Computed values

## missing O atom with N added, near the boundary of amorphous La2O3 on amorphous SiO2, in the amorphous La2O3, 0.5 Å away from interface 1
TASK results
remark: one site in one model; the same calculation in HSE06 missed its lab check
Et − Ev (+1/-1), a-La2O3: 1.39 eV

## beta-gallium oxide [C2/m, monoclinic], vacancy–nitrogen complex (V_O–N_O), first O site 4-coordinate by Ga, mean 2.01 Å, second O site 3-coordinate by Ga, mean 1.87 Å, spin-only moments 1 μB (charge 0) and 0 μB (charge -1), charge 0 in a higher-lying local minimum
r²SCAN results
remark: one charge is never the lowest (negative U); the host also self-traps holes; from an extrapolated curve; such barriers missed their lab check, and real ones can be far lower
classical barrier to hole trapping by the defect in charge state -1, from configuration-coordinate curves: 0.06 eV

## layered hexagonal (held flat) AlN with Be on 4.17% of the cation sites and Sn on 4.17% of the cation sites, stress-free, one quasi-random Al44Be2Sn2N48 cell
r²SCAN results
remark: not checked against measurements
a: 3.291 angstrom
lattice constant c: 4.204 angstrom

## MgZn7Se8 [F-43m], Re on Zn's site, an ordered alloy, on the 4b site with 4 Se neighbours at a mean 2.47 Å
DD-RSH-CAM results
remark: spin-orbit coupling matters here, and is left out; less sure for a partly filled d or f shell
(2+/+) charge transition level above the VBM: 0.77 eV
(2+/+) charge transition level below the CBM: 2.43 eV
(+/0) charge transition level above the VBM: 1.45 eV
(+/0) charge transition level below the CBM: 1.75 eV